free-standing (010) slab of polar orthorhombic (Pca21) HfO$_{2}$ with 6 cation layers, polar axis c, with 1 × (O added as a peroxide) on each face per 26 Å² cell | r²SCAN on r²SCAN+rVV10 geometries (remark: not checked against measurements; the bare film is only metastable) | oxygen adsorption energy E$_{ads}$ per adatom in the peroxo configuration, with respect to the clean film and O$_{2}$ (exothermic if negative) 0.073 eV
free-standing (011) slab of polar orthorhombic (Pca21) Hf$_{0.5}$Zr$_{0.5}$O$_{2}$ with 6 cation layers, polar axis c, Hf and Zr in alternate planes, with 1 × (F⁻ added on the positive face and O replaced by F on the negative face) per 37 Å² cell | PBEsol on r²SCAN+rVV10 geometries (remark: not checked against measurements; the bare film is only metastable) | reaction energy per pair of surface charges added to the bare film, consuming HF and releasing H$_{2}$O (negative = favorable) -3.928 eV
free-standing (110) slab of tetragonal (P42/nmc) ZrO$_{2}$ with 6 cation layers, indexed on a 3.6 × 3.6 × 5.2 Å cell, with 3 H2O taken up on each face per 26 Å² cell | r²SCAN+rVV10 (remark: this method missed its lab check; the bare film is only metastable) | average adsorption energy E$_{ads}$ per H$_{2}$O molecule, referenced to the clean slab (negative if favourable) -1.510 eV